Computed values

formula, symmetry, system, measured, theory, remark, result
"wurtzite Al₀.₇₅Sc₀.₂₅N doped with Hf (6.25% of cation sites), charge-compensated by cation vacancies (2.08% of cation sites)", -, "0 GPa, Al₃₂Sc₁₂Hf₃N₄₈ quasirandom supercell, single configuration", -, r2SCAN+rVV10, -, effective coordination number of Al 4.0; mean bond length of Al 1.901 Å; effective coordination number of Sc 4.0; mean bond length of Sc 2.085 Å; effective coordination number of Hf 4.5; mean bond length of Hf 2.086 Å
the gas-phase dissociative ionization e⁻ + Mg(NH2)(NEtMe) → Mg(NH2)⁺ + NEtMe + 2 e⁻, -, -, -, CCSD(T)//ωB97X-D3(BJ), not checked against measurements, thermochemical threshold energy at 0 K 10.15 eV
gaseous Sb(vinyl), -, name: vinylantimony, -, B2GP-PLYP-D3(BJ)//ωB97X-D3(BJ), not checked against measurements, vertical ionization energy 7.77 eV; adiabatic ionization energy 7.75 eV; vertical electron affinity 1.07 eV; adiabatic electron affinity 1.14 eV; anion vertical detachment energy 1.14 eV
one H₂O molecule on free-standing graphene with a single-ring six-atom vacancy cluster edged by 6 C-H groups (one H per rim carbon), -, at the physisorption minimum, -, r2SCAN+rVV10, -, distance of its centre of mass from the sheet's mid-plane 1.83 Å; lateral distance of its centre of mass from the defect's centre 0.11 Å; angle between the line from the molecule's O to the mean of its H and the normal that points away from the sheet 29 degrees; Bader charge of the molecule 0.01 e; shortest distance from the molecule's O to the sheet's H 2.48 Å; longest O-H bond length in the molecule 0.966 Å
OH-terminated α-cristobalite SiO₂(101) with 4.9 OH nm⁻² as single silanols, -, "reaction O-AlMe2* + OH → O-AlMe(OH)* + Me (ligand's substitution by a radical; following O-H* + AlMe3 → O-AlMe2* + CH4; the grafted Al is bonded to one O and one OH of the surface), 1.63 nm² supercell", -, r2SCAN+rVV10, not checked against measurements, "transition-state energy (relative to the separated reactants) -2.16 eV; reverse barrier (from an intermediate) 0.41 eV; overall barrier (largest rise from any state to a later one, desorption included) 0.21 eV"
t-ZrO₂ (space group P42/nmc) co-doped with 3.12% La and 3.12% Al on cation sites plus 1.56% compensating V_O per O site, -, "0 GPa, Zr₃₀LaAlO₆₃ quasirandom supercell, single configuration", -, LDA, not checked against measurements, calculated band gap (counting any defect levels) 3.97 eV
amorphous oxide of Ga and Zn in the atomic ratio 1:5, -, "Zn atom (bonded to 4 O; 2.66 Å from the defect) at interstitial H (charge -1; as a hydroxyl; nearest metals Zn at 2.2 Å, Ga at 2.3 Å, Zn at 2.5 Å, Zn at 2.6 Å and Zn at 2.7 Å)", -, HSE06 on r2SCAN geometries, "such values missed their lab check; a learned potential made the glass; metals trap two of the electrons, and in HSE06 such forms are almost never as stable as charge +1; includes a lasting rearrangement of the glass", quadrupole coupling C_Q of ⁶⁷Zn -24.4 MHz
In₂NSr₄, No. 141, -, "a = 5.24, c = 30.67 Å (tetragonal)", r2SCAN, -, lattice constant a 5.241 Å; lattice constant c 30.641 Å
polar o-ZrO₂ with 6.25% of the cations replaced by Sc and 1.56% of the O sites left vacant as compensation, -, "(111) film, +3% biaxial strain, Zr₃₀Sc₂O₆₃ SQS cell, single domain, axis 1 = long axis, axis 3 ∥ P (fluorite reference)", -, r2SCAN+rVV10, not checked against measurements; the polar phase is strongly distorted, elastic constant C11 228 GPa; elastic constant C22 348 GPa; elastic constant C33 363 GPa; elastic constant C23 100 GPa; elastic constant C13 53 GPa; elastic constant C12 70 GPa
H2S adsorbed on amorphous Al2O3 with 7.2 F per nm², -, "coverage 0.90 per nm², intact", -, RPA@PBEsol//r2SCAN+rVV10, "not checked against measurements; one small patch, and a learned potential made the glass; the surface is metastable, as it has a lower form; a bond of the surface opens", adsorption energy (negative if bound) -0.75 eV
Si₂W, No. 139, "vacancy-mediated Sn diffusion, substitutional on the Si site, paired with V_Si", -, optB86b-vdW on r2SCAN geometries, the same calculation in r2SCAN missed its lab check; may not be converged with the cell's size, activation energy of diffusion at a fixed vacancy concentration 0.33 eV
Hf₀.₅Zr₀.₅O₂ (Pca2₁) doped with Ce at 6.25% of the cation sublattice, -, "(001) film, +3% biaxial strain, Hf₁₅Zr₁₅Ce₂O₆₄ SQS cell, single domain, axis 1 = long axis, axis 3 ∥ P (fluorite reference)", -, PBEsol, not checked against measurements, piezoelectric constant e33 -2.56 C/m²; piezoelectric constant e31 -3.95 C/m²; piezoelectric constant e32 -2.37 C/m²; piezoelectric constant e15 -0.75 C/m²; piezoelectric constant e24 0.35 C/m²
alpha-GaN, -, "W incorporated on the Ga sublattice (WGa), most favourable atomic arrangement for each defect charge", -, r2SCAN, not checked against measurements, transition level above valence band (+2/+1) 1.40 eV; pressure coefficient of the transition level's height above the valence band (+2/+1) -6 meV/GPa; pressure coefficient of the transition level's depth below the conduction band (+2/+1) 42 meV/GPa
a free-standing (100) film of 10 cation layers cut from tetragonal (P42/nmc) HfO2, -, "indexed on a 3.6 × 3.6 × 5.2 Å cell, bare", -, r2SCAN+rVV10, not checked against measurements; it may have no barrier to the lower form; only metastable, mean bond length of O bound to 2 cations (at the surface) 2.05 Å; mean Bader charge of O bound to 2 cations (at the surface) -1.26 e; mean bond length of O bound to 3 cations (at the surface) 2.15 Å; mean Bader charge of O bound to 3 cations (at the surface) -1.31 e
Cu₂O, No. 224, "Ga incorporated on the Cu sublattice (GaCu), at the chemical-potential limit giving the lowest formation energy, Δμ(Ga) = -2.9 eV, Δμ(Cu) = 0 eV (elemental references)", -, r2SCAN with HSE06 band edges, not checked against measurements, formation energy with Fermi level at valence band top (charge +1) 2.18 eV; formation energy with Fermi level at valence band top (charge 0) 3.07 eV; formation energy with Fermi level in mid gap 3.07 eV
an extra Co atom in amorphous HfSiO4, -, "charge +2, mean over cells' lowest sites", -, r2SCAN, this method missed its lab check; a learned potential made the glass, distance from Co to its nearest atom 1.98 Å
"heavily silicon-doped InP (F-43m, 1.2×10²¹ dopant atoms/cm³ on 6.25% of the indium sites)", -, "ordered doping with neutral centers, lattice parameters constrained to undoped r2SCAN+rVV10 values, excluding spin-orbit coupling", -, TASK on r2SCAN geometries, not checked against measurements; the sampled k-points may miss some valleys, Fermi level above the conduction band edge 0.777 eV
amorphous SiOₓ with x = 1.5 (modelled as Si44O66), -, "reaction Si-Si + H2O → Si-OH + H-Si of one molecule with one Si-Si bond, at one 2.41 Å bond picked for a low transition state, with the attacked Si bonded to 2 O and 2 Si, and the leaving Si to 4 Si at angles of 97°, 118° and 121° to the bond", -, rev-vdW-DF2 on r2SCAN+rVV10 geometries, the same calculation in r2SCAN+rVV10 missed its lab check on reaction energies; the glass is a bond-switching model, "reaction energy (from the free gas and the empty glass, negative if favourable) -0.17 eV"
non-crystalline TiO₂ with 4.1 surface OH groups per square nanometer, -, "reaction O-H* + Ru(tmm)(CO)3 → O-Ru(CO)3(tmm·H)* (Ru(tmm)(CO)3 = tricarbonyl(trimethylenemethane)ruthenium) at a full inhibitor layer of acetylacetone (enol) (bound by Hacac + OH* → C5H7O2* + H2O; 2.0 per nm²), less one molecule per cell,, 1.46 nm² supercell", -, rev-vdW-DF2//r2SCAN+rVV10, not checked against measurements; one patch of a glass that a learned potential made, "transition-state energy (relative to the separated reactants) 0.47 eV; activation barrier (from the adsorbed state) 1.09 eV; shift of the transition-state energy by the inhibitor (inhibited less uninhibited surface, each at its best site) 0.12 eV; reaction energy (from the separated reactants to the adsorbed products) -0.32 eV"
fcc Cu(111) / one sheet of 2H-MoS2 / fcc Cu(111) junction, -, "listed from the bottom up, matched at 19:12:19 surface cells, strained by up to 0.1%, each crystal's close-packed rows turned from the last one's by 7° then 7°, the two leads twinned, taking the sheet's zigzag rows", -, vdW-DF-cx, the same calculation in r2SCAN missed its lab check; an idealized interface, work of adhesion (between the 2H-MoS2 and the upper Cu) 1.01 J/m²
bare Ru(0001) surface, -, "reaction OctPO3H2 → C8H18O3P* + H* (by O-H scission; OctPO3H2 = octylphosphonic acid), 1.57 nm² slab cell, gas phase at 10 Pa", -, transition-state theory on r2SCAN+rVV10, this method missed its lab check on sticking probabilities; crowded by its periodic images, Arrhenius activation energy of the reaction from the adsorbed state (250 °C) 0.15 eV; log10 of the prefactor of the reaction from the adsorbed state in s⁻¹ (250 °C) 12.9; log10 of the rate constant of the reaction from the adsorbed state in s⁻¹ (250 °C) 11.4; log10 of the reverse rate constant in s⁻¹ (250 °C) 1.5; log10 of the reaction probability per collision (250 °C) 0.0
SiO₂/Si₃N₄ stack (structure 2), -, Si atom (bonded to 4 N at 1.68 to 1.76 Å; 5.5 Å into the amorphous Si3N4 from the interface) in a stack, -, r2SCAN ΔSCF on HSE06 geometries, atoms' shifts narrowly missed their lab check; one small model of the interface; the frozen core made Si's shifts 12% too large in test molecules, core-level Si 2p binding-energy shift (relative to the mean line inside the amorphous Si3N4) -0.26 eV
the transition state for diffusion of O into the Co/Si-terminated CoSi(100) surface, -, "1.3 O atoms/nm², between its most stable site on the surface and that up to 2.15 Å deep", -, rev-vdW-DF2, -, largest displacement of a host atom 0.73 Å; strain energy of the host lattice 2.35 eV
Pca2_1 ZrO₂ (001) slab in vacuum (6 cation layers), -, "silicon substituted for zirconium in the surface cation layer on the positive polar side, 1 per 53 Å² (1×2) cell, each cell with 2 OH⁻ added on the positive side and 2 H⁺ on the negative, polar axis along c", -, LDA on r2SCAN+rVV10 geometries, not checked against measurements; sensitive to the arrangement of H, change on doping in the vacuum-level step (polarization's positive face minus polarization's negative face) -0.05 eV